Relaxed structures from a DFT study of these cases:
- H2O adsorbed on a full inhibitor layer of octylphosphonic acid (bound by OctPO3H2 + OH* → PC8H17O3* + H* + H2O; 5.0 per nm²) on amorphous HfO2 with 6.7 OH per nm²
- the reaction C8H18O3P* + H2O → OctPO3H2 + OH* at a full inhibitor layer of octylphosphonic acid (bound by OctPO3H2 + OH* → PC8H17O3* + H* + H2O; 5.0 per nm²) on amorphous HfO2 with 6.7 OH per nm²

They can include metastable forms and reference structures, such as a clean host or a free molecule. Learned potentials proposed many of the starting structures, and made any amorphous part.

A slab (C48H116Hf28O75P6), relaxed in r2SCAN+rVV10 with the first 49 atoms held:
273
Lattice="11.0452 0 0 -0.3012 10.8186 0 0 0 40" pbc="T T F"
H 3.936 6.808 6
O 4.147 7.473 6.655
H 0.503 1.544 7.021
H 2.618 3.776 7.005
O 1.034 0.885 7.479
O 1.971 3.436 7.627
H 6.892 8.544 7.691
O 1.544 9.102 7.87
O 9.528 8.735 8.066
Hf 3.057 7.979 8.209
H 4.377 10.627 8.22
O 2.018 6.307 8.3
O 4.565 9.685 8.312
O 6.901 8.257 8.61
Hf -0.088 9.996 8.559
O 10.165 4.413 8.75
Hf 2.333 1.742 8.914
O 4.261 1.958 8.916
Hf 1.026 4.792 8.981
H 6.879 6.044 8.958
O 9.872 0.572 9.287
O 6.962 5.309 9.578
O 7.571 2.533 9.751
Hf 8.725 8.243 9.782
O 1.72 0.124 9.932
Hf 5.617 9.168 10.042
O 1.548 3.061 10.13
Hf 8.717 4.309 10.109
O 3.958 7.954 10.117
Hf 5.618 2.347 10.356
O 9.403 6.454 10.389
O 10.53 9.066 10.431
O 5.564 0.263 10.567
Hf 8.797 1.012 10.78
O 7.66 9.826 10.836
O 0.983 5.385 10.872
O 5.046 4.194 10.951
O 6.887 7.56 10.973
O 9.74 2.813 11.216
Hf 6.206 5.764 11.69
O 1.466 8.172 11.661
Hf 0.733 10.249 11.7
Hf -0.152 6.857 11.828
Hf 0.517 3.438 11.92
O 7.726 4.499 11.956
O 4.279 2.079 12.061
O 6.846 1.814 12.203
Hf 3.387 7.977 12.179
O 5.192 9.052 12.168
O 9.931 0.214 12.269
O 1.004 1.488 12.415
O 4.196 6.097 12.371
O 2.763 10.089 12.536
O 10.284 5.022 12.554
Hf 3.995 3.954 12.732
O 9.394 8.105 12.707
Hf 7.374 8.676 12.72
Hf 5.285 0.361 12.75
O 2.091 3.965 13.205
O 6.791 6.861 13.414
O 6.763 10.412 13.482
Hf 7.367 3.119 13.649
O 0.409 9.931 13.699
O 5.627 4.272 13.864
O 0.306 6.859 13.943
Hf 10.68 1.106 13.959
O -0.071 3.171 14.201
O 2.95 7.998 14.298
O 8.757 1.786 14.361
O 4.231 0.143 14.519
Hf 10.139 5.137 14.535
O 6.243 1.59 14.622
O 8.149 4.841 14.61
Hf 10.106 8.522 14.636
Hf 2.237 9.847 14.631
O 7.933 8.727 14.814
H 4.635 7.18 14.999
O 1.48 1.222 15.222
O 3.843 2.931 15.203
Hf 7.826 0.134 15.271
Hf 1.795 3.499 15.287
O 9.597 10.485 15.266
O 3.038 5.308 15.365
Hf 7.389 6.755 15.404
O 5.264 6.693 15.561
O 9.463 6.816 15.656
O 0.607 5.047 15.848
O 0.785 8.659 15.826
Hf 4.874 4.696 15.901
Hf 1.749 6.84 15.91
Hf 4.836 1.273 16.066
H 1.349 1.058 16.17
O 6.277 3.03 16.577
H 10.2 10.371 16.577
O 5.924 10.652 16.578
O 2.838 10.451 16.702
O 6.761 5.298 16.92
H 9.919 2.971 17.047
O 8.768 3.794 16.981
O 10.596 2.185 17.081
H 9.793 6.425 17.221
O 7.295 7.846 17.179
O 3.119 8.026 17.159
O 8.471 0.867 17.27
O 2.075 3.148 17.327
P 7.327 3.894 17.351
H 6.232 10.293 17.501
O 10.418 10.575 17.56
P 9.856 1.044 17.842
O 4.169 4.457 17.794
P 2.784 9.355 17.825
O 4.163 1.945 17.943
O 1.256 6.46 17.885
H 0.609 9.666 18.046
P 3.331 3.218 18.193
O 9.822 6.258 18.197
P 7.093 8.25 18.633
O 1.398 9.372 18.551
O 6.704 9.691 18.777
P 0.207 5.898 18.86
H 9.013 7.334 18.939
H 4.86 9.692 18.946
H 4.035 0.184 19.042
C 7.085 3.561 19.095
H 6.119 6.143 19.093
H 4.91 7.392 19.148
H 7.17 2.467 19.161
O 0.296 4.473 19.24
C 3.817 9.917 19.152
H 6.047 3.802 19.337
O 8.454 8.027 19.396
C 5.928 7.15 19.468
C 9.998 1.26 19.593
H 9.09 4.143 19.649
H 0.033 1.169 19.754
H 9.744 2.289 19.856
C 3.093 3.431 19.944
H 9.062 10.049 19.892
C 8.073 4.24 20.039
H 0.152 7.99 20.032
H 2.74 4.458 20.07
H 7.879 5.316 20.067
H 4.119 3.395 20.335
C 0.118 6.938 20.328
C 9.245 0.195 20.385
H 8.172 0.398 20.357
H 2.392 1.436 20.444
H 1.168 2.718 20.48
C 3.489 9.578 20.606
C 2.203 2.48 20.727
H 10.17 6.752 20.752
H 3.662 8.518 20.818
H 2.433 9.772 20.819
H 2.168 6.834 20.986
C 6.092 7.187 20.991
H 7.15 7.046 21.234
H 5.423 10.302 21.204
H 4.457 0.679 21.3
H 5.469 5.149 21.261
H 8.171 2.598 21.439
C 1.167 6.635 21.385
H 5.837 8.179 21.376
C 8.014 3.684 21.459
C 4.377 10.442 21.504
H 1.133 5.567 21.63
H 4.211 6.308 21.616
C 5.286 6.124 21.728
C 9.725 0.053 21.818
H 10.508 10.708 21.826
H 7.015 3.832 21.885
H 10.056 4.154 21.947
H 9.002 8.775 22.025
C 2.443 2.661 22.221
H 8.915 5.428 22.33
H 9.554 0.982 22.377
C 9.055 4.338 22.36
H 1 8.525 22.404
H 7.649 9.811 22.405
H 3.488 2.42 22.454
H 2.322 3.723 22.472
C 8.736 9.713 22.526
C 0.941 7.456 22.648
H 1.595 0.775 22.814
H 0.484 2.126 22.925
H -0.083 7.283 23.006
C 4.239 10.18 22.997
C 1.526 1.832 23.102
C 5.65 6.053 23.207
H 4.468 9.127 23.206
H 6.736 5.922 23.302
H 3.198 10.333 23.311
H 2.949 7.28 23.391
H 6.496 0.113 23.48
H 5.181 3.974 23.531
H 5.223 1.302 23.648
H 5.431 7.019 23.682
C 5.464 0.246 23.83
C 8.994 3.878 23.81
C 1.926 7.13 23.758
H 9.191 2.799 23.869
H 3.857 5.067 23.867
C 4.94 4.948 23.977
H 1.845 6.064 24.009
C 9.075 9.632 24.005
H 10.15 9.446 24.126
H 7.974 4.017 24.192
H -0.05 4.47 24.331
H 8.466 7.585 24.284
H 8.888 10.608 24.473
C 1.851 1.975 24.581
H 9.787 5.705 24.62
H 7.21 8.757 24.615
H 2.895 1.684 24.749
C 9.974 4.626 24.705
C 8.284 8.565 24.745
H 1.773 9.022 24.76
H 1.788 3.033 24.865
C 1.72 7.956 25.016
H 1.04 0.092 25.238
H 10.943 1.411 25.275
C 5.111 10.787 25.326
H 0.706 7.785 25.401
C 0.944 1.156 25.485
C 5.296 4.931 25.459
H 5.252 9.713 25.504
H 6.353 4.664 25.581
H 4.412 0.206 25.714
H 7.456 0.473 25.734
H 3.746 7.843 25.714
H 6.35 1.815 25.918
H 4.481 2.977 25.855
H 5.197 5.944 25.866
C 6.463 0.742 26.113
C 2.738 7.655 26.105
C 9.906 4.226 26.172
H 3.388 4.293 26.206
C 8.607 8.496 26.232
H 10.12 3.156 26.268
C 4.437 3.984 26.285
H 2.704 6.586 26.353
H 9.673 8.273 26.358
H 8.881 4.361 26.537
H 7.913 6.466 26.538
H 0.853 4.909 26.685
H 8.456 9.485 26.68
H 6.704 7.695 26.886
C 1.226 1.353 26.968
C 10.869 5.027 27.038
H 10.631 6.093 27.002
C 7.769 7.461 26.967
H 2.566 9.538 27.119
H 2.256 1.045 27.184
H 1.177 2.422 27.207
C 2.531 8.472 27.372
C 6.394 0.474 27.609
H -0.011 10.331 27.623
H 10.273 0.915 27.681
C 4.853 3.941 27.748
C 0.255 0.58 27.85
H 1.523 8.284 27.761
H 6.255 10.233 27.823
H 5.879 3.578 27.852
H 5.413 0.745 28.011
H 8.02 7.409 28.029
H 10.838 4.712 28.083
H 4.576 8.347 28.078
H 7.147 1.043 28.159
H 4.813 4.94 28.192
H 4.206 3.286 28.335
C 3.564 8.163 28.446
H 3.509 7.114 28.748
H 0.478 0.706 28.911
H 3.419 8.775 29.338

A slab (C48H116Hf28O75P6), relaxed in r2SCAN+rVV10 with the first 49 atoms held:
273
Lattice="11.0452 0 0 -0.3012 10.8186 0 0 0 40" pbc="T T F"
H 3.936 6.808 6
O 4.147 7.473 6.655
H 0.503 1.544 7.021
H 2.618 3.776 7.005
O 1.034 0.885 7.479
O 1.971 3.436 7.627
H 6.892 8.544 7.691
O 1.544 9.102 7.87
O 9.528 8.735 8.066
Hf 3.057 7.979 8.209
H 4.377 10.627 8.22
O 2.018 6.307 8.3
O 4.565 9.685 8.312
O 6.901 8.257 8.61
Hf -0.088 9.996 8.559
O 10.165 4.413 8.75
Hf 2.333 1.742 8.914
O 4.261 1.958 8.916
Hf 1.026 4.792 8.981
H 6.879 6.044 8.958
O 9.872 0.572 9.287
O 6.962 5.309 9.578
O 7.571 2.533 9.751
Hf 8.725 8.243 9.782
O 1.72 0.124 9.932
Hf 5.617 9.168 10.042
O 1.548 3.061 10.13
Hf 8.717 4.309 10.109
O 3.958 7.954 10.117
Hf 5.618 2.347 10.356
O 9.403 6.454 10.389
O 10.53 9.066 10.431
O 5.564 0.263 10.567
Hf 8.797 1.012 10.78
O 7.66 9.826 10.836
O 0.983 5.385 10.872
O 5.046 4.194 10.951
O 6.887 7.56 10.973
O 9.74 2.813 11.216
Hf 6.206 5.764 11.69
O 1.466 8.172 11.661
Hf 0.733 10.249 11.7
Hf -0.152 6.857 11.828
Hf 0.517 3.438 11.92
O 7.726 4.499 11.956
O 4.279 2.079 12.061
O 6.846 1.814 12.203
Hf 3.387 7.977 12.179
O 5.192 9.052 12.168
O 9.916 0.207 12.285
O 0.997 1.486 12.414
O 4.204 6.101 12.372
O 2.753 10.091 12.536
O 10.284 5.025 12.562
Hf 5.29 0.359 12.749
Hf 4.003 3.954 12.733
O 9.4 8.113 12.705
Hf 7.379 8.677 12.73
O 2.092 3.958 13.172
O 6.82 6.86 13.426
O 6.752 10.405 13.5
Hf 7.381 3.106 13.659
O 0.403 9.954 13.709
O 5.643 4.264 13.855
O 0.334 6.87 13.922
Hf 10.68 1.112 13.954
O -0.078 3.164 14.191
O 2.963 8.01 14.286
O 8.76 1.747 14.379
O 4.221 0.157 14.509
Hf 10.137 5.145 14.546
O 6.253 1.581 14.637
O 8.153 4.793 14.641
Hf 10.119 8.496 14.637
Hf 2.234 9.857 14.63
O 7.955 8.765 14.835
H 4.672 7.183 14.98
O 1.429 1.257 15.248
O 3.842 2.924 15.178
Hf 1.8 3.508 15.238
Hf 7.799 0.123 15.311
O 3.077 5.305 15.264
Hf 7.422 6.738 15.43
O 9.645 10.496 15.372
O 5.278 6.698 15.565
O 9.456 6.815 15.578
O 0.645 5.067 15.795
Hf 1.805 6.834 15.834
O 0.795 8.632 15.81
Hf 4.893 4.695 15.875
Hf 4.822 1.285 16.068
H 1.31 1.097 16.198
H 10.026 10.448 16.401
O 6.257 3.024 16.582
O 5.877 10.625 16.579
O 2.789 10.552 16.687
O 6.746 5.284 16.919
O 8.75 3.768 17.074
O 3.141 8.138 17.105
O 7.333 7.788 17.211
O 8.422 0.838 17.302
O 2.028 3.19 17.281
H 9.97 2.944 17.426
P 7.303 3.882 17.385
O 10.58 2.135 17.516
H 6.17 10.223 17.495
O 10.293 10.493 17.685
O 4.132 4.489 17.753
O 1.546 6.319 17.822
P 2.741 9.435 17.786
O 4.119 1.987 17.925
P 9.749 0.919 18.039
P 3.283 3.259 18.143
H 10.779 8.016 18.095
H 0.545 9.937 18.063
O 10.358 7.19 18.388
O 1.313 9.379 18.426
P 6.971 8.134 18.648
O 6.61 9.589 18.756
P 0.457 6.136 18.886
H 4.021 0.266 19.006
H 4.71 7.375 18.973
H 4.768 9.704 19.027
C 6.956 3.55 19.112
O 10.906 4.812 19.126
H 5.866 6.071 19.063
H 9.027 7.511 19.085
H 7.037 2.455 19.176
C 3.729 10.001 19.155
H 5.902 3.782 19.281
C 5.687 7.1 19.38
O 8.198 7.777 19.572
C 9.683 1.066 19.822
C 2.951 3.459 19.874
H 8.904 4.09 19.895
H 2.677 4.508 20.01
H 10.744 1.01 20.096
H 9.371 2.087 20.063
H 0.93 2.835 20.109
H 7.69 5.3 20.145
H 8.797 9.845 20.14
C 7.849 4.218 20.153
H 1.228 7.952 20.172
H 2.097 1.509 20.271
H 7.819 0.161 20.406
H 3.926 3.325 20.362
C 1.119 6.886 20.379
C 1.907 2.562 20.516
H 2.136 6.499 20.486
C 8.887 0.004 20.57
C 3.277 9.74 20.592
H 2.215 9.976 20.713
C 5.738 7.196 20.911
H 3.393 8.686 20.86
H 4.989 5.211 21.236
H 6.761 7.001 21.243
H 5.517 8.219 21.232
H 4.241 0.847 21.274
H 5.173 10.43 21.343
H 3.768 6.453 21.394
H 7.689 2.577 21.544
C 7.555 3.667 21.545
C 4.108 10.611 21.533
C 4.813 6.221 21.624
H 10.341 6.961 21.554
C 0.349 6.68 21.679
H 6.498 3.83 21.794
H 0.351 5.618 21.947
C 1.949 2.764 22.023
C 8.882 10.756 22.062
H 1.793 3.829 22.241
H 9.953 10.586 22.219
H 8.38 8.678 22.304
H 2.96 2.533 22.385
H 9.479 4.082 22.416
H 1.066 0.88 22.544
H 8.954 0.897 22.546
H 10.973 2.214 22.52
H 7.03 9.762 22.53
C 8.422 4.283 22.634
H 8.318 5.377 22.606
H 0.81 8.578 22.583
H 2.084 7.393 22.719
C 8.099 9.641 22.746
C 0.949 1.939 22.808
C 0.994 7.514 22.783
C 3.81 10.398 23.009
C 5.01 6.232 23.133
H 2.744 10.577 23.205
H 3.988 9.346 23.268
H 6.061 6.012 23.361
H 4.314 4.232 23.525
H 4.832 7.245 23.514
H 3.065 5.456 23.638
H 6.016 0.308 23.696
H 4.758 1.525 23.678
C 4.952 0.47 23.916
C 4.116 5.251 23.88
C 8.079 3.778 24.03
H 8.214 2.689 24.07
H 7.012 3.952 24.228
C 0.571 7.185 24.206
C 1.131 2.105 24.309
H 10.54 7.359 24.338
C 8.306 9.602 24.253
H 0.731 6.116 24.398
H 7.654 7.569 24.542
H 9.364 9.412 24.473
H 2.163 1.84 24.569
H 1.021 3.165 24.572
H 6.39 8.762 24.747
H 8.089 10.593 24.675
H 0.265 0.216 24.844
H 10.186 1.554 24.918
H 9.977 4.271 24.915
H 2.438 7.846 25.029
C 7.448 8.563 24.96
H 1.195 9.075 25.025
C 0.176 1.268 25.143
C 8.911 4.437 25.122
H 8.767 5.525 25.078
C 1.367 8.007 25.214
C 4.709 0.236 25.4
C 4.305 5.307 25.39
H 3.659 0.451 25.641
H 5.345 5.056 25.635
H 4.553 9.991 25.633
H 4.159 6.339 25.736
H 3.501 3.357 25.808
H 2.332 4.652 25.92
H 5.49 2.134 26.049
H 6.663 0.836 26.061
C 3.368 4.387 26.159
C 5.618 1.073 26.294
C 8.593 3.948 26.528
C 7.665 8.536 26.468
C 0.422 1.385 26.641
H 8.775 2.869 26.586
H 7.522 4.083 26.727
C 1.065 7.703 26.673
H 8.717 8.302 26.672
H 6.922 6.526 26.803
H 1.468 1.133 26.852
H 0.297 2.43 26.948
H 1.236 6.637 26.873
H 0 7.879 26.874
H 7.498 9.541 26.873
H 5.713 7.785 27.036
C 6.768 7.539 27.185
H 10.381 10.258 27.183
H 9.497 0.736 27.283
H 10.481 4.554 27.407
H 1.778 9.601 27.38
C 10.548 0.489 27.459
H 2.968 8.32 27.452
C 9.409 4.672 27.59
H 9.197 5.744 27.581
C 1.908 8.54 27.627
C 3.583 4.45 27.664
C 5.355 0.848 27.776
H 4.601 4.149 27.926
H 4.329 1.119 28.037
H 3.435 5.468 28.036
H 5.193 10.614 28.042
H 2.894 3.794 28.198
H 6.96 7.523 28.26
H 6.026 1.441 28.401
H 10.737 0.58 28.53
H 9.198 4.297 28.594
C 1.566 8.31 29.092
H 0.521 8.56 29.291
H 1.712 7.262 29.369
H 2.187 8.92 29.75

A slab (C40H99Hf28O73P5), relaxed in r2SCAN+rVV10 with the first 49 atoms held:
245
Lattice="11.0452 0 0 -0.3012 10.8186 0 0 0 40" pbc="T T F"
H 3.936 6.808 6
O 4.147 7.473 6.655
H 0.503 1.544 7.021
H 2.618 3.776 7.005
O 1.034 0.885 7.479
O 1.971 3.436 7.627
H 6.892 8.544 7.691
O 1.544 9.102 7.87
O 9.528 8.735 8.066
Hf 3.057 7.979 8.209
H 4.377 10.627 8.22
O 2.018 6.307 8.3
O 4.565 9.685 8.312
O 6.901 8.257 8.61
Hf -0.088 9.996 8.559
O 10.165 4.413 8.75
Hf 2.333 1.742 8.914
O 4.261 1.958 8.916
Hf 1.026 4.792 8.981
H 6.879 6.044 8.958
O 9.872 0.572 9.287
O 6.962 5.309 9.578
O 7.571 2.533 9.751
Hf 8.725 8.243 9.782
O 1.72 0.124 9.932
Hf 5.617 9.168 10.042
O 1.548 3.061 10.13
Hf 8.717 4.309 10.109
O 3.958 7.954 10.117
Hf 5.618 2.347 10.356
O 9.403 6.454 10.389
O 10.53 9.066 10.431
O 5.564 0.263 10.567
Hf 8.797 1.012 10.78
O 7.66 9.826 10.836
O 0.983 5.385 10.872
O 5.046 4.194 10.951
O 6.887 7.56 10.973
O 9.74 2.813 11.216
Hf 6.206 5.764 11.69
O 1.466 8.172 11.661
Hf 0.733 10.249 11.7
Hf -0.152 6.857 11.828
Hf 0.517 3.438 11.92
O 7.726 4.499 11.956
O 4.279 2.079 12.061
O 6.846 1.814 12.203
Hf 3.387 7.977 12.179
O 5.192 9.052 12.168
O 9.951 0.22 12.242
O 1.02 1.499 12.423
O 4.206 6.092 12.381
O 2.77 10.086 12.515
O 10.306 5.035 12.59
Hf 5.287 0.358 12.743
Hf 4.004 3.959 12.728
O 9.404 8.106 12.728
Hf 7.376 8.653 12.728
O 2.101 3.967 13.207
O 6.805 6.829 13.423
O 6.774 10.405 13.45
Hf 7.368 3.096 13.656
O 0.404 9.944 13.684
O 5.607 4.218 13.913
Hf 10.674 1.094 13.958
O 0.352 6.869 13.982
O -0.061 3.161 14.234
O 8.756 1.773 14.345
O 2.926 8.011 14.276
O 4.19 0.2 14.49
O 6.252 1.561 14.648
O 8.173 4.778 14.645
Hf 10.149 5.137 14.577
Hf 2.222 9.867 14.618
Hf 10.083 8.564 14.672
O 7.905 8.716 14.828
H 4.658 7.12 15.11
Hf 7.853 0.088 15.241
O 9.583 10.506 15.234
O 1.439 1.219 15.298
O 3.822 2.886 15.283
Hf 1.804 3.493 15.271
O 3.048 5.284 15.401
Hf 7.423 6.696 15.424
O 5.306 6.601 15.614
O 9.456 6.822 15.609
Hf 1.684 6.854 15.786
O 0.795 8.76 15.818
O 0.628 5.028 15.883
Hf 4.876 4.63 15.959
Hf 4.819 1.225 16.079
H 1.213 1.068 16.232
O 5.867 10.496 16.494
O 6.211 2.902 16.675
O 2.933 10.293 16.683
O 6.864 5.134 16.929
O 8.789 3.416 17
O 3.193 7.819 17.057
O 7.258 7.785 17.187
H -0.206 9.717 17.199
O 8.372 0.489 17.327
H 6.195 10.148 17.339
H 10.034 2.315 17.407
O 1.949 3.178 17.366
P 7.371 3.703 17.37
O 10.614 1.529 17.644
O 0.713 6.932 17.663
O 4.125 4.365 17.843
P 2.942 9.153 17.76
O 4.004 1.843 17.942
O 10.118 9.825 17.858
P 9.659 0.348 18.096
H 0.576 6.083 18.092
P 3.236 3.149 18.195
H 1.135 8.136 18.304
H 9.525 7.341 18.442
O 1.601 9.062 18.542
P 7.414 7.845 18.705
H 5.119 9.229 18.783
H 4.269 10.751 18.794
C 4.149 9.682 18.98
C 7.133 3.374 19.121
H 5.224 7.097 19.13
O 8.811 7.136 19.069
H 7.083 2.276 19.157
H 6.333 5.763 19.154
O 7.289 9.229 19.234
H 6.139 3.729 19.409
C 6.203 6.782 19.508
H 9.193 3.524 19.726
C 9.446 0.43 19.879
C 2.929 3.346 19.935
H 8.276 4.973 20.022
H 8.39 0.255 20.082
C 8.216 3.883 20.067
H 2.512 4.351 20.063
H 9.706 1.45 20.179
H 9.837 9.24 20.235
H 1.038 2.391 20.345
H 2.413 1.298 20.401
H 3.931 3.378 20.38
H 0.023 10.463 20.436
C 3.788 9.522 20.46
H 2.74 9.79 20.622
C 10.016 10.238 20.636
C 2.085 2.311 20.661
H 3.889 8.477 20.772
H 4.841 0.642 20.991
C 6.251 6.846 21.032
H 5.739 10.185 21.077
H 5.288 4.941 21.319
C 4.692 10.417 21.306
H 4.196 6.303 21.435
H 7.245 6.538 21.377
H 6.13 7.882 21.363
C 7.96 3.435 21.502
H 7.988 2.34 21.561
C 5.205 5.964 21.706
H 6.941 3.72 21.791
C 9.761 10.228 22.141
C 2.218 2.534 22.162
H 9.962 3.758 22.247
H 7.699 9.551 22.229
H 8.887 8.266 22.299
H 3.265 2.367 22.448
H 2.011 3.588 22.388
H 8.886 5.127 22.448
H 9.834 0.423 22.493
C 8.931 4.032 22.51
C 8.677 9.285 22.646
H 10.689 9.945 22.647
H 1.485 0.605 22.739
H 0.273 1.868 22.751
C 4.449 10.31 22.805
C 1.318 1.655 23.002
H 3.391 10.511 23.024
H 4.634 9.278 23.132
C 5.366 5.953 23.218
H 5.43 1.475 23.294
H 6.679 0.252 23.384
H 6.405 5.693 23.461
C 5.623 0.443 23.617
H 4.609 3.976 23.624
H 5.222 6.971 23.601
H 3.392 5.237 23.714
C 8.626 3.594 23.937
H 8.781 2.51 24.028
C 4.435 5.006 23.963
H 7.559 3.758 24.138
C 8.651 9.326 24.169
C 1.525 1.848 24.495
H 6.654 8.603 24.537
H 9.663 9.111 24.537
H 8.439 10.354 24.494
H 7.878 7.351 24.55
H 2.567 1.613 24.746
H 1.391 2.907 24.744
H 10.515 4.151 24.813
H 9.291 5.404 24.883
C 7.679 8.385 24.859
C 9.445 4.322 24.992
C 5.415 0.341 25.122
H 10.597 1.226 25.078
H 0.441 10.762 25.118
H 4.363 0.542 25.362
C 0.593 1.005 25.351
C 4.631 5.089 25.471
H 5.301 10.129 25.45
H 6.119 2.318 25.588
H 7.352 1.082 25.682
H 5.678 4.855 25.708
H 4.48 6.126 25.792
C 6.302 1.289 25.919
H 3.878 3.139 25.976
H 2.677 4.409 26.048
C 3.722 4.179 26.283
C 9.099 3.911 26.417
C 7.782 8.496 26.376
H 9.297 2.84 26.543
H 8.02 4.037 26.575
H 8.814 8.279 26.675
H 7.602 9.538 26.667
C 0.776 1.225 26.846
H 7.002 6.533 26.866
H 5.788 7.81 26.883
H 1.811 0.993 27.122
H 0.634 2.289 27.072
C 6.829 7.58 27.128
H -0.101 4.608 27.32
H 9.822 0.616 27.428
C 6.083 1.184 27.421
H 9.624 5.772 27.394
C 9.865 4.708 27.463
H 10.711 10.14 27.494
C 10.862 0.387 27.68
H 5.051 1.43 27.684
H 6.279 0.169 27.776
C 3.953 4.315 27.782
H 6.738 1.863 27.972
H 4.987 4.073 28.04
H 3.762 5.338 28.115
H 6.945 7.677 28.209
H 3.303 3.65 28.353
H 9.631 4.379 28.477
H 10.992 0.562 28.749
